Calculated properties

| crystal | case | theory | remark | result |
|---|---|---|---|---|
| amorphous InGaO_x (In/Ga = 2/1) | O atom (bonded to 2 In and 1 Ga; 3.01 Å from the defect) at interstitial H (charge -1; as H on metal; nearest metals In at 1.9 Å, In at 1.9 Å, Ga at 2.6 Å, In at 3.2 Å and Ga at 3.3 Å) | r²SCAN | such values missed their lab check; a learned potential made the glass; usually not the lowest form at this charge; includes a lasting rearrangement of the glass | ¹⁷O C_Q 5.31 MHz; ηQ 0.11 |
| amorphous GaZnO_x (Ga/Zn = 2/1) | O atom (bonded to 3 Ga and 1 Zn; to 2 Ga and 2 Zn without the defect; 2.22 Å from the defect) at an O vacancy (charge +2; the missing O was bonded to 2 Ga and 2 Zn; nearest metals Ga at 2.1 Å, Ga at 2.3 Å, Zn at 2.4 Å, Zn at 2.7 Å and Ga at 3.6 Å) | r²SCAN | such values missed their lab check; a learned potential made the glass | ¹⁷O C_Q 3.04 MHz; ηQ 0.70 |
| In-Ga-Zn oxide (amorphous, 3:1:1 metal atomic ratio) | O atom (bonded to 2 In, 1 Ga and 1 Zn; to 2 In and 1 Zn without the defect; 1.64 Å from the defect) at an O vacancy with one H 3.9 Å away (charge -1; as H on metal; the missing O was bonded to 2 In and 1 Zn; the metals nearest to the vacant site are Ga at 1.1 Å, Zn at 1.8 Å, Zn at 2.0 Å, In at 3.3 Å and Zn at 3.4 Å) | LAK on r2SCAN geometries | such values missed their lab check; a learned potential made the glass; it may ionize in a larger cell; metals trap two of the electrons, and in HSE06 such forms are almost never as stable as charge +1 | ¹⁷O C_Q -2.63 MHz |
| amorphous InGaO_x (In/Ga = 1/5) | O atom (bonded to 3 Ga; 2.97 Å from the defect) at an O vacancy (charge +2; the missing O was bonded to 1 In and 2 Ga; nearest metals Ga at 2.1 Å, In at 2.3 Å, Ga at 3.1 Å, Ga at 3.5 Å and In at 3.6 Å) | r²SCAN | such values missed their lab check; a learned potential made the glass | ¹⁷O C_Q 6.33 MHz; ηQ 0.07 |
| In-Ga-Zn oxide (amorphous, 1:3:6 metal atomic ratio) | O atom (bonded to 1 Ga and 2 Zn; 3.14 Å from the defect) at an O vacancy holding one H (charge +1; as H on metal; the missing O was bonded to 1 Ga and 3 Zn; nearest metals Zn at 1.6 Å, Ga at 2.3 Å, Zn at 2.5 Å, Ga at 3.0 Å and Zn at 3.2 Å) | r²SCAN | such values missed their lab check; a learned potential made the glass | ¹⁷O C_Q -5.21 MHz; ηQ 0.88 |
| amorphous InGaO_x (In/Ga = 1/2) | O atom (bonded to 1 In and 2 Ga; 3.60 Å from the defect) at interstitial H (charge -1; as H on metal; nearest metals Ga at 1.6 Å, In at 2.5 Å, Ga at 2.7 Å, Ga at 2.8 Å and In at 3.5 Å) | HSE06 on r2SCAN geometries | such values missed their lab check; a learned potential made the glass; usually not the lowest form at this charge; includes a lasting rearrangement of the glass | ¹⁷O C_Q 5.05 MHz |
| In-Ga-Zn oxide (amorphous, 1:3:2 metal atomic ratio) | O atom (neighbours Ga at 1.85 Å (which has 4 O), Ga at 1.90 Å (4 O), Zn at 2.19 Å (5 O), Ga at 2.26 Å (5 O); 3.11 Å from the defect) at an O vacancy with one H 3.9 Å away (charge -1; as H on metal; the missing O was bonded to 1 Ga and 3 Zn; the metals nearest to the vacant site are Ga at 1.6 Å, Zn at 1.6 Å, Ga at 2.0 Å, Ga at 3.2 Å and Ga at 3.3 Å) | r²SCAN | such values missed their lab check; a learned potential made the glass; it may ionize in a larger cell; metals trap two of the electrons, and in HSE06 such forms are almost never as stable as charge +1 | ¹⁷O C_Q 4.40 MHz; ηQ 0.74 |
| amorphous In-Ga-Zn oxide (In:Ga:Zn = 1:4:1) | O atom (neighbours Ga at 1.93 Å (which has 3 O), Ga at 1.93 Å (4 O), Zn at 1.96 Å (4 O), In at 2.53 Å (6 O); 2.78 Å from the defect) at an O vacancy holding one H (charge +1; as H on metal; the missing O was bonded to 1 In, 2 Ga and 1 Zn; nearest metals Ga at 1.8 Å, In at 2.3 Å, Ga at 2.8 Å, Zn at 2.9 Å and Zn at 3.2 Å) | HSE06 on r2SCAN geometries | such values missed their lab check; a learned potential made the glass; the sign means little, as η is near 1 | ¹⁷O C_Q 2.86 MHz; ηQ 0.99 |
| amorphous GaZnO_x (Ga/Zn = 5/1) | O atom (bonded to 2 Ga and 1 Zn; 3.06 Å from the defect) at interstitial H (charge +1; as a hydroxyl; nearest metals Ga at 2.4 Å, Ga at 2.5 Å, Ga at 2.7 Å, Ga at 3.1 Å and Ga at 3.4 Å) | r²SCAN | such values missed their lab check; a learned potential made the glass; includes a lasting rearrangement of the glass | ¹⁷O C_Q 5.46 MHz; ηQ 0.24 |
| In-Ga-Zn oxide (amorphous, 2:3:1 metal atomic ratio) | O atom (bonded to 1 Ga and 3 Zn; 3.07 Å from the defect) at interstitial H (charge -1; as H on metal; nearest metals Zn at 1.7 Å, Zn at 2.0 Å, In at 2.4 Å, In at 2.8 Å and Ga at 3.6 Å) | r²SCAN | such values missed their lab check; a learned potential made the glass; usually not the lowest form at this charge; includes a lasting rearrangement of the glass | ¹⁷O C_Q -2.01 MHz; ηQ 0.63 |
| Ga2O3 (amorphous) | O atom (bonded to 3 Ga; 3.89 Å from the defect) at an O vacancy holding one H (charge -1; as H on metal; the missing O was bonded to 3 Ga; nearest metals Ga at 1.5 Å, Ga at 1.7 Å, Ga at 2.0 Å, Ga at 3.1 Å and Ga at 3.3 Å) | HSE06 on r2SCAN geometries | such values missed their lab check; a learned potential made the glass; metals trap two of the electrons | ¹⁷O C_Q 6.45 MHz |
| In-Ga-Zn oxide (amorphous, 1:1:4 metal atomic ratio) | O atom (bonded to 1 Ga and 2 Zn at 1.85 to 1.93 Å), defect-free, quenched sample 5 | HSE06 on r2SCAN geometries | such values missed their lab check; a learned potential made the glass | ¹⁷O C_Q 4.34 MHz |
| amorphous In-Zn oxide (In:Zn = 1:5) | O atom (bonded to 2 In and 2 Zn at 1.99 to 2.19 Å), defect-free, quenched sample 5 | r²SCAN | such values missed their lab check; a learned potential made the glass | ¹⁷O C_Q 2.24 MHz; ηQ 0.11 |
| In-Ga-Zn oxide (amorphous, 3:2:1 metal atomic ratio) | O atom (bonded to 2 In and 2 Ga at 1.91 to 2.41 Å), defect-free, quenched sample 8 | r²SCAN | such values missed their lab check; a learned potential made the glass | ¹⁷O C_Q 3.07 MHz; ηQ 0.46 |
| amorphous In-Zn oxide (In:Zn = 1:3) | O atom (bonded to 4 Zn; 2.88 Å from the defect) at interstitial H (charge -1; as H on metal; nearest metals Zn at 1.7 Å, In at 1.9 Å, Zn at 2.2 Å, In at 2.5 Å and Zn at 2.9 Å) | LAK on r2SCAN geometries | such values missed their lab check; a learned potential made the glass; usually not the lowest form at this charge | ¹⁷O C_Q -2.46 MHz |
| amorphous GaZnO_x (Ga/Zn = 1/1) | O atom (bonded to 2 Ga and 1 Zn; 2.78 Å from the defect) at an O vacancy holding one H (charge +1; as H on metal; the missing O was bonded to 2 Ga and 1 Zn; nearest metals Ga at 1.8 Å, Ga at 1.9 Å, Zn at 2.6 Å, Zn at 2.9 Å and Ga at 3.3 Å) | LAK on r2SCAN geometries | such values missed their lab check; a learned potential made the glass | ¹⁷O C_Q 3.69 MHz |